Computed values

| Formula | Space group | System | Theory | Result |
|---|---|---|---|---|
| La2RhPt3Ge4 | P-4m2, tetragonal | - | r2SCAN meta-GGA | ρ 10.86 g cm⁻³; mean nearest-neighbour distance 2.672 angstrom; unit-cell parameter a 4.353 angstrom; cell parameter along the c axis 10.13 angstrom; Ge-site bond distance averaged over the first neighbor shell 2.523 angstrom |
| ordered Ta0.5Nb0.5Zn2Tl | P4/mmm, tetragonal | under biaxial strain of +1% in the (110) plane | PET-OMat-S (machine-learned potential) | volume 17.9 Å^3/atom |